* MoReS2Te2 (space group Imm2), neutral vacancy on the Mo sublattice (VMo), relative to the pure elements, supercell of 24 atoms: LAK (remark: doubtful: it includes the strain energy of another functional's geometry) formation energy 2.59 eV
* Li14MnCuO9 (space group P3), neutral vacancy on the Li sublattice (VLi) (site 4 of 6), relative to the pure elements, supercell of 25 atoms: r2SCAN (remark: doubtful: it includes the strain energy of another functional's geometry) formation energy 2.29 eV
* In3Ga5P7As (space group Cm), neutral P-on-Ga antisite (site 2 of 5), 32-atom cell, from the pure elements: LDA (remark: doubtful: it includes the strain energy of another functional's geometry) formation energy 2.07 eV
* ordered In0.6Ga0.4Sb (space group Cm), neutral interstitial Ga (Ga(i)), relative to the pure elements, supercell of 30 atoms: HSE06 (remark: doubtful: it includes the strain energy of another functional's geometry) formation energy 1.78 eV
* α′-CoFe, neutral Fe-on-Co antisite (FeCo), 32-site supercell, μ_Fe at the Fe-rich limit: LDA (remark: doubtful: it includes the strain energy of another functional's geometry) formation energy -0.02 eV
* Ca2LaN2 (space group R-3m), neutral vacancy on the La sublattice (VLa), relative to the pure elements, supercell of 35 atoms: rVV10 formation energy 4.42 eV
* Nb2VMo (space group Fm-3m), neutral Mo-on-vanadium antisite (Mo(V)), relative to the pure elements, supercell of 32 atoms: r2SCAN formation energy -0.43 eV
* HfTa5C6 (space group P-3m1), neutral Ta-on-Hf antisite (TaHf), relative to the pure elements, supercell of 48 atoms: HSE06 (remark: doubtful: it includes the strain energy of another functional's geometry) formation energy 0.80 eV
* CaBi (space group P4/mmm), neutral Bi vacancy, 32-atom cell, Bi-rich: r2SCAN (remark: doubtful) formation energy 0.86 eV
* Cs2NaBiCl6 (space group Fm-3m), neutral vacancy on the Cs sublattice (VCs), relative to the pure elements, supercell of 30 atoms: r2SCAN formation energy 5.65 eV
* K3CaHP2O8 (space group C2/m), neutral Ca vacancy, 60-atom cell, from the pure elements: MS-B86bl (remark: doubtful: it includes the strain energy of another functional's geometry) formation energy 9.35 eV
* Zr2PdGe2 (space group P4/mbm), neutral interstitial B atom (B(i)), relative to the pure elements, supercell of 30 atoms: BEEF-vdW (remark: doubtful: it includes the strain energy of another functional's geometry) formation energy 0.08 eV
* TaWIr6 (space group P4/mmm), neutral Ta-on-Ir antisite (TaIr) (site 1 of 2), relative to the pure elements, supercell of 32 atoms: PET-MAD-S 1.6 (machine-learned potential) formation energy 0.54 eV
* K2NaCdF6 (space group I4/m), neutral vacancy on the F sublattice (VF) (4-fold site), relative to the pure elements, supercell of 30 atoms: r²SCAN+SOC formation energy 0.59 eV
* Zr6AlO (space group R-3), neutral O vacancy, 32-atom cell, from the pure elements: r²SCAN+D3(BJ)-ATM formation energy 5.99 eV
* CaP2O4H4 (space group C2/c), neutral H vacancy (site 1 of 2), 66-atom cell, from the pure elements: rVV10 formation energy 1.45 eV
* Mg2Cd3Zn3S8 (space group Pm), neutral interstitial F atom (F(i)), relative to the pure elements, supercell of 32 atoms: HSE06 (remark: doubtful: it includes the strain energy of another functional's geometry) formation energy -1.59 eV
* HfSnPt2S8 (space group P1), neutral interstitial Cu atom (Cu(i)), relative to the pure elements, supercell of 24 atoms: MACE-MPA-0 (machine-learned potential) (remark: doubtful: it includes the strain energy of another functional's geometry) formation energy 0.08 eV
* Ti3Ta3C4Si2 (space group P-3m1), neutral vacancy on the Ta sublattice (VTa) (6-fold site), relative to the pure elements, supercell of 48 atoms: r²SCAN-L (remark: doubtful: it includes the strain energy of another functional's geometry) formation energy 5.25 eV
* LiBa2PtO6 (space group Fm-3m), neutral vacancy on the Ba sublattice (VBa), relative to the pure elements, supercell of 40 atoms: LAK (remark: doubtful: it includes the strain energy of another functional's geometry) formation energy 9.74 eV
* Tl5Te2Br (space group I4/mcm), neutral vacancy on the Tl sublattice (VTl) (12-fold site), relative to the pure elements, supercell of 32 atoms: MACE-MPA-0 (machine-learned potential) (remark: doubtful: a label or description may not fit the structure that was computed) formation energy 0.62 eV
* HfGeO4 (space group P4/nbm), neutral O vacancy, 48-atom cell, from the pure elements: SOGGA11 (remark: doubtful: it includes the strain energy of another functional's geometry) formation energy 3.34 eV
* Hf3Zr7Ga3Sb3 (space group P-62m), neutral Hf-on-Zr antisite (HfZr) (15-fold site), relative to the pure elements, supercell of 32 atoms: r2SCAN formation energy 0.31 eV
* SrGeN2 (space group P2_1/c), neutral vacancy on the N sublattice (VN) (3-fold site), relative to the pure elements, supercell of 32 atoms: HSE06 formation energy 2.33 eV